Calculated properties

Within PBE, rhombohedral Pb₂NCl (R3̄m) (at p = 1 GPa) is found to have a volume of 22.8 Å³ per atom.
Within PBEsol, Sn3SiO8 (R-3) (+2.4% biaxial strain in the (0001) plane) is found to have a volume of 10.5 Å³ per atom.
monoclinic W₃MoS₂Se₆ (Pm) was studied in PBE+D3(BJ), where its volume equals 19.3 Å³ per atom.
monoclinic In₂Ga₃AlP₆ (Cm) was studied in GFN1-xTB (tight binding), where its volume equals 23.2 Å³ per atom.
trigonal WMo₂N₃ (P3̄m1) (+1.6% isotropic strain within the (0001) plane) was studied in PET-MAD-S 1.6 (machine-learned potential), where its volume equals 10.2 Å³ per atom.
Within CHGNet 0.3.0+D3(BJ) (machine-learned potential), rhombohedral HgMgSeTe (R3m) (remark: doubtful: it relaxed to a cell whose proportions differ from the given one's by over 8%) is found to have a volume of 29.6 Å³ per atom.
rhombohedral BiSbSeTe₂ (R3m) (+3.6% isotropic strain within the (0001) plane) was studied in PBE+D3(BJ), where its volume equals 31.6 Å³ per atom.
Li6CS (P-6m2) (-1.5% biaxial strain in the (0001) plane) was studied in AM05, where its volume equals 11.9 Å³ per atom.
Pb3HfTi2O9 (Cmmm) was studied in SevenNet-0 (machine-learned potential), where its volume equals 13.2 Å³ per atom.
AgTlS2 (I-4m2) was studied in r²SCAN, where its volume equals 22.4 Å³ per atom.
Within PBE, rhombohedral Tb₂Co₁₄Al₃ (R3̄m) is found to have a volume of 13.0 Å³ per atom.
Within MACE-MPA-0 (machine-learned potential), SrCuOSe (Cmcm) is found to have a volume of 20.6 Å³ per atom.